Calculated properties

With rev-vdW-DF2//r2SCAN+rVV10, we obtain for the reaction PH2C(CH3)3(g) → PHC(CH3)3* + H* (dissociative adsorption) at neighbouring atoms of two dimers in one row (bare Si and bare Si) on bare Si(001)-2×1 surface (2.36 nm² surface cell) (remark: r2SCAN+rVV10 missed its lab check on barriers; the path was followed in a higher electronic state) an activation energy from the adsorbed state of 0.51 eV, an apparent barrier referenced to separated reactants of -1.12 eV and a ΔE‡_rev of 0.80 eV. With HSE06-D3(BJ)//r2SCAN+rVV10, we obtain for the etch step (*N)2(*NH)SiF + HCl(g) → (*N)(*NH)SiClF + *NH (HCl breaking the Si-N back bond (to *N)) on (0001) face of beta-Si3N4 carrying 6.0 OH and 6.0 NH groups per square nanometer (1.50 nm² surface cell) (remark: r2SCAN+rVV10 missed its lab check on barriers; the surface is metastable, as it has a lower form) an activation energy from the adsorbed state of 1.58 eV, a ΔE‡ measured from the separated reactants of 1.28 eV, a reverse barrier height (from an intermediate state) of 0.17 eV and an overall forward barrier (maximum energy rise between any two states in reaction order) of 1.58 eV. With ωB97M-V//r2SCAN+rVV10, we obtain for the etch step (*Ge)2(*SiH)GeH + HF(g) → (*Ge)2(*SiH)GeF + H2(g) (HF replacing H) on (100)-(2×1) Si0.5Ge0.5 with one H on each dimer atom (1.22 nm² surface cell) (remark: r2SCAN+rVV10 missed its lab check on barriers; a lower path may exist; one random arrangement of the alloy) an activation energy from the adsorbed state of 1.69 eV, an energy of the TS referenced to the separated reactants of 1.47 eV, an ETS − E_products(ads) of 1.82 eV and a maximum energy climb along the path through desorption, from any state to a later one of 1.69 eV. With HSE06-D3(BJ)//r2SCAN+rVV10 with a ωB97M-V cluster correction, we obtain for the etch step (*O)2SiF2 + H2O(g) → (*O)SiF2(OH) + *OH (H2O breaking the Si-O back bond) on α-quartz SiO2(0001) slab terminated with 9.7 fluorine atoms per nm² (1.44 nm² surface cell) (remark: r2SCAN+rVV10 missed its lab check on barriers; a higher saddle may lie on the way) an activation energy from the adsorbed state of 1.25 eV, a ΔE‡ measured from the separated reactants of 0.93 eV and a backward activation energy Ea,b of 1.04 eV.